First-principles data

orthorhombic CsZnAlF6 (Imma, orthorhombic) / DFT (r2SCAN) / high-frequency dielectric constant 2.16 / wavenumber of the lowest optical phonon at the Γ point 52 cm-1 / highest zone-centre phonon wavenumber with the longitudinal-optical (LO) correction 688 cm-1
orthorhombic Na8(HPO4)(PO4)2 (Pmn2_1, orthorhombic) / DFT (r2SCAN) / high-frequency dielectric constant 2.14 / wavenumber of the lowest optical phonon at the Γ point 22 cm-1 / highest zone-centre phonon wavenumber with the longitudinal-optical (LO) correction 3639 cm-1 / mean polar phonon frequency 42 cm-1
rhombohedral NaSr2IO6 (R-3, rhombohedral) / DFT (r2SCAN) / high-frequency dielectric constant 3.20
tetragonal Na3VO4 (I-42m, tetragonal) / DFT (r2SCAN) / high-frequency dielectric constant 2.76 / frequency of the lowest-lying optical mode -77 cm-1 / highest zone-centre phonon wavenumber with the longitudinal-optical (LO) correction 894 cm-1
monoclinic YBi2O3Cl3 (C2/m, monoclinic) / DFT (r2SCAN) / high-frequency dielectric constant 4.80
beta-Na2S2 (P6_3/mmc, hexagonal) / DFT (r2SCAN) / high-frequency dielectric constant 3.73 / wavenumber of the lowest optical phonon at the Γ point 67 cm-1 / highest zone-centre phonon wavenumber with the longitudinal-optical (LO) correction 450 cm-1
monoclinic Ca3MoO6 (P2_1/c, monoclinic) / hybrid DFT (HSE06) / high-frequency dielectric constant 4.06 / wavenumber of the lowest optical phonon at the Γ point 79 cm-1 / highest zone-centre phonon wavenumber with the longitudinal-optical (LO) correction 804 cm-1
KHgSnF6 (P-1) / DFT (r2SCAN) / high-frequency dielectric constant 2.47 / wavenumber of the lowest optical phonon at the Γ point 24 cm-1 / highest zone-centre phonon wavenumber with the longitudinal-optical (LO) correction 599 cm-1
monoclinic Tl2Ag2ThTe4 (C2/m, monoclinic) / DFT (r2SCAN) / high-frequency dielectric constant 10.86
KNaMg2F6 (R3) / DFT (r2SCAN) / high-frequency dielectric constant 1.96 / frequency of the lowest-lying optical mode 35 cm-1 / highest zone-centre phonon wavenumber with the longitudinal-optical (LO) correction 587 cm-1 / Pekar factor 1/ε_∞ − 1/ε_0 0.411
monoclinic Bi2CdO4 (C2/m, monoclinic) / DFT (r2SCAN) / high-frequency dielectric constant 5.17
monoclinic Tl2Hg3SeS3 (Cc, monoclinic) / DFT (r2SCAN) / high-frequency dielectric constant 8.78
NaAlSe2 (Fdd2) / DFT (r2SCAN) / high-frequency dielectric constant 4.50
orthorhombic ZrTiO4 (P2_12_12, orthorhombic) / DFT (r2SCAN) / high-frequency dielectric constant 5.66 / wavenumber of the lowest optical phonon at the Γ point 103 cm-1 / highest zone-centre phonon wavenumber with the longitudinal-optical (LO) correction 806 cm-1 / mean polar phonon frequency 141 cm-1
tetragonal LiBeF3 (P-42_1c, tetragonal) / DFT (r2SCAN) / high-frequency dielectric constant 1.60
NaLiZnBr4 (Pna21) / DFT (r2SCAN) / high-frequency dielectric constant 2.83